When AlMe2(OiPr) adsorbed on amorphous HfO2 with 6.7 F per nm² (coverage 0.84 × 10¹⁴ cm⁻², molecular state) is calculated with r²SCAN+rVV10 (remark: one small patch, and a learned potential made the glass; the surface is metastable, as it has a lower form), the d_min(O_ads-Hf_surf) is 2.13 Å, the d_min(Al_ads-O_surf) is 1.87 Å, the maximum change in Al–O bond length upon adsorption is 0.139 Å, the maximum change in C–O bond length upon adsorption is 0.031 Å and the maximum change in Al–C bond length upon adsorption is 0.029 Å.